DFT results

With r²SCAN, we obtain for ordered Sn₀.₂₅Ge₀.₂₅Si₀.₅ [I4̄2d] a bulk modulus of 73 GPa.

Calculations on ordered MgSn₀.₅Ge₀.₅N₂ [Pmn2₁] with r²SCAN yield a bulk modulus of 148 GPa.

Calculations on ordered Ga₁.₅Al₀.₅O₃ [R3̄] with r²SCAN yield a bulk modulus of 240 GPa.

Calculations on SrY₃(BO₃)₄ [R32] with r²SCAN yield a bulk modulus of 115 GPa.

Calculations on Rh₅Ge₇ [I4mm] with r²SCAN yield a bulk modulus of 159 GPa.

With r²SCAN, we obtain for CaScIn₄O₈ [R3m] a bulk modulus of 139 GPa.

Calculations on V6P2N [C2/m] with r²SCAN yield a bulk modulus of 227 GPa.

With r²SCAN, we obtain for Ni15Al4As [P4/mmm] a bulk modulus of 203 GPa.

With r2SCAN+rVV10, we obtain for SrCaIrZn [R3m] a bulk modulus of 31 GPa.

With r²SCAN, we obtain for Sc₈P₄S₃ [C2/m] a bulk modulus of 94 GPa.

With r²SCAN, we obtain for Ba3SrIrO6 [R-3c] a bulk modulus of 98 GPa.

Calculations on Cu₆AgIn [P6̄m2] with r²SCAN yield a bulk modulus of 133 GPa.

Calculations on Mn3Co3Si2 [R3m] with r²SCAN yield a bulk modulus of 166 GPa.

With r²SCAN, we obtain for Cu₃CoSe₄ [P4̄3m] a bulk modulus of 37 GPa.

With r²SCAN, we obtain for YPd₆Si₄ [P6̄m2] a bulk modulus of 172 GPa.

Calculations on Zr₅Fe₂ [C2/c] with r²SCAN yield a bulk modulus of 94 GPa.

With r²SCAN, we obtain for Ag3MnS4 [I-42m] a bulk modulus of 62 GPa.

Calculations on Sr₂As₂O₇ [C2/m] with r²SCAN yield a bulk modulus of 74 GPa.

Calculations on Au₄SnSb₃ [Imm2] with r²SCAN yield a bulk modulus of 91 GPa.

Calculations on Y3Mg2In4 [C2/m] with r²SCAN yield a bulk modulus of 60 GPa.

Calculations on ordered SnAs₀.₈P₀.₂ [I4/mmm] with r²SCAN yield a bulk modulus of 74 GPa.

With r2SCAN+U+rVV10, we obtain for FrVOCl₄ [C2] a bulk modulus of 13 GPa.

Calculations on La₂Rh₄AlGe₃ [P4̄m2] with r²SCAN yield a bulk modulus of 137 GPa.

Calculations on SrGaP [Pnma] with r²SCAN yield a bulk modulus of 51 GPa.